NbSnCl7 (Cm, monoclinic) by r²SCAN+rVV10 with independent particles and HSE06's gap, at 589 nm -> Δn at 589 nm (for hν < direct E_g) 0.133, real part of the refractive index at 589 nm (provided the direct gap exceeds the photon energy) 2.31
Al4Si4C7 (R-3m, rhombohedral) by r²SCAN+rVV10 with independent particles and HSE06's gap, at 589 nm -> Δn at 589 nm (for hν < direct E_g) 0.174, real part of the refractive index at 589 nm (provided the direct gap exceeds the photon energy) 2.67
Li2B2S5 (Cmcm, orthorhombic) by r²SCAN with independent particles and HSE06's gap, at 589 nm -> Δn at 589 nm (for hν < direct E_g) 0.478, real part of the refractive index at 589 nm (provided the direct gap exceeds the photon energy) 2.13
TaHf2O2N3 (Cmcm, orthorhombic) by r²SCAN with independent particles and HSE06's gap, at 589 nm -> Δn at 589 nm (for hν < direct E_g) 0.448, real part of the refractive index at 589 nm (provided the direct gap exceeds the photon energy) 2.54
NaNbOF4 (Cc) by r²SCAN+rVV10 with independent particles and HSE06's gap, at 589 nm -> Δn at 589 nm (for hν < direct E_g) 0.194, real part of the refractive index at 589 nm (provided the direct gap exceeds the photon energy) 1.62
KBr2Cl (P4/mmm, tetragonal) by r²SCAN+rVV10 with independent particles and HSE06's gap, at 589 nm -> Δn at 589 nm (for hν < direct E_g) 1.237
delafossite CuAlO2 (R-3m) by r²SCAN with independent particles and HSE06's gap, at 589 nm -> Δn at 589 nm (for hν < direct E_g) 0.367, real part of the refractive index at 589 nm (provided the direct gap exceeds the photon energy) 2.24
SnZr2O5 (P2_1/c, monoclinic) by r²SCAN with independent particles and HSE06's gap, at 589 nm -> Δn at 589 nm (for hν < direct E_g) 0.088, real part of the refractive index at 589 nm (provided the direct gap exceeds the photon energy) 2.27
RbBr3 (R-3m, rhombohedral) by r²SCAN with independent particles and HSE06's gap, at 589 nm -> Δn at 589 nm (for hν < direct E_g) 1.261, real part of the refractive index at 589 nm (provided the direct gap exceeds the photon energy) 2.16
Ti2O3(TeO3) (P31m) by r²SCAN with independent particles and HSE06's gap, at 589 nm -> Δn at 589 nm (for hν < direct E_g) 0.274, real part of the refractive index at 589 nm (provided the direct gap exceeds the photon energy) 2.33
rhombohedral graphitic C3N4 (R3m, rhombohedral) by r²SCAN+rVV10 with independent particles and HSE06's gap, at 589 nm -> Δn at 589 nm (for hν < direct E_g) 0.769, real part of the refractive index at 589 nm (provided the direct gap exceeds the photon energy) 2.19
K2SeF6 (P-3m1, trigonal) by r²SCAN with independent particles and HSE06's gap, at 589 nm -> Δn at 589 nm (for hν < direct E_g) 0.026, real part of the refractive index at 589 nm (provided the direct gap exceeds the photon energy) 1.66
Ba2OTe (P4/nmm) by r²SCAN with independent particles and HSE06's gap, at 589 nm -> Δn at 589 nm (for hν < direct E_g) 0.089, real part of the refractive index at 589 nm (provided the direct gap exceeds the photon energy) 2.32
ScSCl (Pmmn, orthorhombic) by r²SCAN with independent particles and HSE06's gap, at 589 nm -> Δn at 589 nm (for hν < direct E_g) 0.317, real part of the refractive index at 589 nm (provided the direct gap exceeds the photon energy) 2.31
wurtzite ZnO (P63mc) by r²SCAN with independent particles and HSE06's gap, at 589 nm -> Δn at 589 nm (for hν < direct E_g) 0.004, real part of the refractive index at 589 nm (provided the direct gap exceeds the photon energy) 2.05
Sb2SiS4F4 (C2, monoclinic) by r²SCAN+rVV10 with independent particles and HSE06's gap, at 589 nm -> Δn at 589 nm (for hν < direct E_g) 0.857, real part of the refractive index at 589 nm (provided the direct gap exceeds the photon energy) 2.60
HfNaK3Te4 (Pnma, orthorhombic) by r²SCAN+rVV10 with independent particles and HSE06's gap, at 589 nm -> Δn at 589 nm (for hν < direct E_g) 0.037, real part of the refractive index at 589 nm (provided the direct gap exceeds the photon energy) 2.37
Sn3SiS2F6 (P31m) by r²SCAN+rVV10 with independent particles and HSE06's gap, at 589 nm -> Δn at 589 nm (for hν < direct E_g) 0.217, real part of the refractive index at 589 nm (provided the direct gap exceeds the photon energy) 2.58
RbNaBr6 (P2/m) by r²SCAN with independent particles and HSE06's gap, at 589 nm -> Δn at 589 nm (for hν < direct E_g) 0.830, real part of the refractive index at 589 nm (provided the direct gap exceeds the photon energy) 2.16
Cs2Si2Se5 (C2/c, monoclinic) by r²SCAN+rVV10 with independent particles and HSE06's gap, at 589 nm -> Δn at 589 nm (for hν < direct E_g) 0.161, real part of the refractive index at 589 nm (provided the direct gap exceeds the photon energy) 2.25
ZrHg3Se2Cl6 (P2_1/c, monoclinic) by r²SCAN+rVV10 with independent particles and HSE06's gap, at 589 nm -> Δn at 589 nm (for hν < direct E_g) 0.129, real part of the refractive index at 589 nm (provided the direct gap exceeds the photon energy) 2.30
SnF3 (I4/mmm, tetragonal) by r²SCAN with independent particles and HSE06's gap, at 589 nm -> Δn at 589 nm (for hν < direct E_g) 0.218, real part of the refractive index at 589 nm (provided the direct gap exceeds the photon energy) 1.72
CdAs2O6 (P-31m, trigonal) by r²SCAN with independent particles and HSE06's gap, at 589 nm -> Δn at 589 nm (for hν < direct E_g) 0.053, real part of the refractive index at 589 nm (provided the direct gap exceeds the photon energy) 1.93
Hg3Rb6Ge4O12 (P1, triclinic) by r²SCAN with independent particles and HSE06's gap, at 589 nm -> Δn at 589 nm (for hν < direct E_g) 0.187, real part of the refractive index at 589 nm (provided the direct gap exceeds the photon energy) 1.93
Hg8Sb3O4F15 (P-1, triclinic) by r²SCAN with independent particles and HSE06's gap, at 589 nm -> Δn at 589 nm (for hν < direct E_g) 0.358, real part of the refractive index at 589 nm (provided the direct gap exceeds the photon energy) 1.97
Sn2InCl5 (I4/mcm, tetragonal) by r²SCAN+rVV10 with independent particles and HSE06's gap, at 589 nm -> Δn at 589 nm (for hν < direct E_g) 0.094, real part of the refractive index at 589 nm (provided the direct gap exceeds the photon energy) 2.36
Ta2Hg3O2F8 (P1, triclinic) by r²SCAN+rVV10 with independent particles and HSE06's gap, at 589 nm -> Δn at 589 nm (for hν < direct E_g) 1.728, real part of the refractive index at 589 nm (provided the direct gap exceeds the photon energy) 2.56
TiAg2OF4 (Pnma, orthorhombic) by r²SCAN+rVV10 with independent particles and HSE06's gap, at 589 nm -> Δn at 589 nm (for hν < direct E_g) 0.117, real part of the refractive index at 589 nm (provided the direct gap exceeds the photon energy) 1.93
ZnCuKS2 (I-4m2, tetragonal) by r²SCAN+rVV10 with independent particles and HSE06's gap, at 589 nm -> Δn at 589 nm (for hν < direct E_g) 0.065, real part of the refractive index at 589 nm (provided the direct gap exceeds the photon energy) 2.36
ZnRb2O2 (I4/mmm, tetragonal) by r²SCAN+rVV10 with independent particles and HSE06's gap, at 589 nm -> Δn at 589 nm (for hν < direct E_g) 0.204, real part of the refractive index at 589 nm (provided the direct gap exceeds the photon energy) 1.74
SnCd2O4 (Pbam, orthorhombic) by r²SCAN+rVV10 with independent particles and HSE06's gap, at 589 nm -> Δn at 589 nm (for hν < direct E_g) 0.009, real part of the refractive index at 589 nm (provided the direct gap exceeds the photon energy) 2.15
YSeF (P6_3/mmc, hexagonal) by r²SCAN with independent particles and HSE06's gap, at 589 nm -> Δn at 589 nm (for hν < direct E_g) 0.129, real part of the refractive index at 589 nm (provided the direct gap exceeds the photon energy) 2.34